DFT results

crystal & symmetry & method & E$_f$ [eV per atom] \\
\hline
CaSnSr & Pnma & HSE06 & -0.75 \\
In$_3$N$_2$Pr$_9$ & P$\bar{3}$m1 & r2SCAN & -0.78 \\